Simulation summary

At the ωB97M-V//ωB97X-D3(BJ) level, the gas-phase dissociative electron attachment e⁻ + SeEtCl → SeCl + C2H5⁻ (remark: not checked against measurements) shows a thermochemical threshold energy at 0 K of 2.81 eV.
According to HSE06 on r²SCAN geometries, an O atom (bonded to 2 In, 1 Ga and 1 Zn at 1.87 to 2.36 Å) in a-InGaZnO₄ model prepared by cooling at 3 K/ps (no defects, quench #3) (remark: such values missed their lab check; a learned potential made the glass) has a quadrupole coupling C_Q of ¹⁷O of 4.95 MHz.
According to r2SCAN meta-GGA, a rhenium substitutional on gallium in wurtzite GaN [P6₃mc, hexagonal] (most stable geometry for each charge state) (remark: not checked against measurements) has a lowest principal value of the elastic dipole (positive if it expands the crystal) (charge +2, Fermi level at the valence band top) of 2.0 eV, a middle principal value of the elastic dipole (positive if it expands the crystal) (charge +2, Fermi level at the valence band top) of 10.2 eV and a highest principal value of the elastic dipole (positive if it expands the crystal) (charge +2, Fermi level at the valence band top) of 10.2 eV.
According to r²SCAN on r²SCAN+rVV10 geometries, F on the O sublattice at the 180° domain boundary on (010) in polar orthorhombic Hf₀.₅Zr₀.₅O₂ (Pca2_1, No. 29) (with the tetragonal pattern reversed and the polar layers in register, which is locally Pbca, cations ordered in planes that alternate along c, charge +1, defect at (0.25, 0.75, 0.25) of the non-polar parent's cell, 3-fold O site, one defect per 53 Å² of wall) (remark: not checked against measurements; uncorrected for its images' field, which can attract the wall) has a binding energy to the wall (positive if they attract) of 0.004 eV and a size of its energy difference between the two domains of 0.001 eV.
According to r2SCAN meta-GGA, ordered Si-for-Al substitution (1 per 8 Al sites) in AlN [P6₃mc, hexagonal] (wurtzite-type, uncharged Al₇SiN₈ cell in space group P3m1, [0001] tensile loading with all other stresses relaxed to zero) (remark: run without spin, though a magnetic state lies lower at the highest stress) has a transverse strain (along [2-1-10], at 13.8% tensile strain) of -1.8 % and a transverse strain (along [2-1-10], at 15% tensile strain) of -1.8 %.
According to LC-ωPBE-D3(BJ)/SMD//B3LYP-D4, the aqueous cleavage of the Si-O bond of Si(OSiH3)2F-OSiH3 (a cluster model of SiO2) by water (helped by H2SO4) (3 further explicit waters, etchant at 1 mol/L, its parts already together, associative path) (remark: this method missed its lab check) has a Gibbs energy of the reactant complex relative to the separated reactants (25 °C) of 30.6 kJ/mol, a Gibbs energy of the first transition state relative to the separated reactants (Si-O forms, 25 °C) of 65.7 kJ/mol, a Gibbs energy of the first intermediate relative to the separated reactants (adduct, 25 °C) of 58.3 kJ/mol, a Gibbs energy of the second transition state relative to the separated reactants (2 H transfers, 25 °C) of 68.7 kJ/mol, a Gibbs energy of the second intermediate relative to the separated reactants (adduct, 25 °C) of 62.8 kJ/mol and a Gibbs energy of the third transition state relative to the separated reactants (Si-O breaks, 25 °C) of 68.8 kJ/mol.
At the ωB97X-D3(BJ) level, the gas-phase protolysis Rh(cod)Cp + CH3OH → Rh(CH3O)(cod) + CpH (cod: 1,5-cyclooctadiene) shows a reaction entropy at 298 K and 1 bar of 10.0 J/(mol K) and a zero-point contribution to the reaction enthalpy of -6.3 kJ/mol.
According to one-shot HSE06 on r²SCAN+rVV10 orbitals and geometries, a free-standing fluorite (Fm-3m) CeO₂(110) slab with 5 cation layers (clean surface) (remark: not checked against measurements) has a surface energy (mean of both faces) of 1.19 J/m2 and an energy relative to the bulk cubic (fluorite, Fm-3m) phase of 617.2 meV per cation.
At the r²SCAN with HSE06 band edges level, a scandium substitutional on magnesium in rutile MgF₂ (remark: this method missed its lab check on levels) shows a zero phonon line (hole capture at charge 0) of 7.69 eV, a relaxation energy (hole capture at charge 0) of 1.84 eV, a mean phonon energy (hole capture at charge 0) of 59 meV, a lower bound on the Huang Rhys factor (hole capture at charge 0) of 31.1, a classical barrier to nonradiative capture (hole capture at charge 0) of 4.66 eV and an emission width at 300 K (hole capture at charge 0) of 0.86 eV.
According to r²SCAN+rVV10 on rescaled r²SCAN geometries, H trapped at a vacancy of Mo in Mo3Al [Pm-3n] (H next to 3 Mo and 1 Al, including the vacancy's formation, H taken from H2 gas, removed Mo referred to the pure element) (remark: not checked against measurements) has a solution energy (without zero-point energy) of 3.05 eV and a solution energy (with zero-point energy from r2SCAN) of 3.11 eV.
At the HSE06-D3(BJ)//r²SCAN+rVV10 level, the reaction O-H* + Hf(NMe2)4 → O-Hf(NMe2)3* + HNMe2 (Hf(NMe2)4 = tetrakis(dimethylamido)hafnium) at a full inhibitor layer of butanethiol (bound by BuSH + OH* → C4H9S* + H2O; 3.1 per nm²), less one molecule per cell, on amorphous Ta₂O₅ surface with an OH density of 4.7 nm⁻² (A = 1.27 nm² per cell) (remark: not checked against measurements; one patch of a glass that a learned potential made; other bonds change too; the slab has a lower form) shows a reaction energy (from the separated reactants to the adsorbed products) of -3.56 eV and a reaction energy (from the separated reactants to the separated products) of -1.81 eV.
According to PBE0-D3(BJ) on r²SCAN+rVV10 geometries, one triplet O2 molecule in amorphous SiO₂ (OH/Si = 1/6, modeled as Si₃₆O₇₅H₆) (single-cell bottleneck, center-to-nearest-atom distance 2.37 Å in the pristine glass, closest gas–glass approach 2.64 Å between O and O) (remark: not checked against measurements; the glass is a bond-switching model; the search can miss sites where the gas takes an electron or reacts) has a barrier to permeation (highest point of the easiest path through the glass, relative to the free gas) of 0.28 eV and a barrier to diffusion (highest point of the easiest path through the glass, relative to the lowest site) of 0.53 eV.
At the r²SCAN+rVV10 level, the reaction Cl* + H* → HCl(g) (recombinative desorption) at neighbouring atoms of two dimers in one row (Ge-Cl and Ge-H) on otherwise H-covered Si(001)-2×1, with its top three layers of Ge (A = 2.36 nm² per surface cell) (remark: this method missed its lab check on barriers; the saddle may be that of another motion) shows an activation barrier of 2.47 eV, a reverse barrier (from the adsorbed products) of 0.05 eV and an overall barrier (largest rise from any state to a later one, desorption included) of 2.47 eV.
According to r²SCAN+rVV10//PBE0-D3(BJ), the gas-phase reaction Al(EtCp)(CH3)2 → Al(EtCp)(CH3) + CH3 (remark: not checked against measurements) has a reaction enthalpy at 298 K of 296.4 kJ/mol.
According to r²SCAN molecular dynamics, one impact of a neutral 4 eV Xe atom on clean Pt(111) (impact at 45° to the surface normal on a slab at 0 K, incoming line at perpendicular distances of 1.84 and 1.91 Å from two uppermost Pt atoms) (remark: one trajectory, not a mean) has a greatest depth of the Xe (below the host's highest atom, negative above it) of -2.02 Å, a closest approach of the projectile to any Pt atom of 2.38 Å and a greatest recoil energy of any of the slab's Pt atoms of 0.37 eV.
At the ωB97M-V//ωB97X-D3(BJ) level, the gas-phase dissociative ionization e⁻ + SnMe3(SiH3) → SnMe3 + SiH3⁺ + 2 e⁻ (remark: not checked against measurements) shows a thermochemical threshold energy at 0 K of 10.86 eV.